RbLi2InBr5Cl in P1, #1, at a pressure of 4 GPa by r2SCAN -> static dielectric constant 6.4
Hf2ZrZn3Al6 in C2/m, #12 by HLE17 -> calculated band gap 0.00 eV
hexagonal PdTe, -1.2% axial strain in the [1-100] direction by PBEsol (remark: without LO-TO splitting) -> highest zone-center phonon frequency 184 cm⁻¹
YCoRuP2 in F222, #22 by r2SCAN -> density 7.113 g/cm³, mean distance to the nearest neighbour 2.434 Å, mean distance from Co to its 4 nearest neighbours 2.298 Å, mean distance from Ru to its 4 nearest neighbours 2.298 Å
Se4O9 in R-3, #148 by HSE06+D3(BJ) -> volume 12.2 Å³ per atom
Ti4MoS5Se5 in P3m1, #156 by r2SCAN (remark: doubtful: it includes the strain energy of another functional's geometry) -> formation energy -1.24 eV per atom
Hf3ZrTa2Nb2Ge4 in C2, #5 by r2SCAN -> density 11.06 g/cm³, mean distance to the nearest neighbour 2.758 Å, lattice constant a 5.451 Å, lattice constant b 14.81 Å, lattice constant c 5.451 Å, β of the conventional cell 90.94 °
Sc2SnS4 in C2/m, #12 by PBEsol -> bulk modulus 57 GPa
Zr2S2SeTe in P3m1, +0.5% biaxial strain in the (0001) plane by rVV10 -> lowest optical phonon at the zone centre (negative if imaginary) 26.08 cm⁻¹
In2TeS5 in P1, #1 by revTPSS (remark: doubtful: it includes the strain energy of another functional's geometry) -> formation energy -0.27 eV per atom
ZrTiZn4 in Pmmm, #47 by PBEsol -> density of states within about 0.2 eV of the Fermi level 0.850 states/eV per atom, shear modulus (Hill average) 64.25 GPa, Young's modulus (Hill average) 162.1 GPa, Drude plasma energy (mean over directions) 3.989 eV, resistivity times mean free path, ρλ (mean over directions) 11.15 10⁻¹⁶ Ω m², Poisson's ratio (Hill average) 0.262
Cd3Zn4Te7 in R3m, #160 by PET-OMat-S (machine-learned potential) -> lowest optical phonon at the zone centre (negative if imaginary) 18.92 cm⁻¹, mean lattice thermal conductivity at 300 K 3.697 W/(m K), lattice thermal conductivity across the c axis at 300 K 3.907 W/(m K), lattice thermal conductivity along the c axis at 300 K 3.278 W/(m K), mean lattice thermal conductivity at 300 K with a single isotope of each element 3.763 W/(m K)
Hf3FeCo2Pt6 in C2/m by PBEsol (remark: doubtful: it relaxed to a cell whose proportions differ from the given one's by over 8%) -> energy of mixing from HfCoPt2 and HfFePt2 in the P4/mmm structure 5.226 meV/atom, Poisson's ratio (Hill average) 0.280, longitudinal speed of sound in a polycrystal 4.768 km/s, transverse speed of sound in a polycrystal 2.636 km/s, elastic Debye temperature 356.2 K
In4GaP3Bi2 in Imm2 by WC -> density of states within about 0.2 eV of the Fermi level 0.086 states/eV per atom
Au2In2Te3Se in P1 by PBEsol -> bulk modulus 26 GPa
Sc4HfTiIn6 in I4/mmm, #139 by N12 -> net magnetic moment 0.00 μB per atom